Computed values

H/Ge(001)-(2×1), H-covered everywhere but the reaction site, reaction BH3(g) → BH2* + H* (dissociative adsorption; BH2 goes to the Sn atom and H to the Ge atom) at the two atoms of one dimer (bare Ge and bare Sn), 2.56 nm² supercell / r²SCAN+rVV10 / B-Sn distance at the transition state (a bond that the reaction forms) 2.26 Å / H-Ge distance at the transition state (a bond that the reaction forms) 1.58 Å / B-H distance at the transition state (a bond that the reaction breaks) 1.87 Å / lower bound on the transition state's imaginary frequency 484 cm-1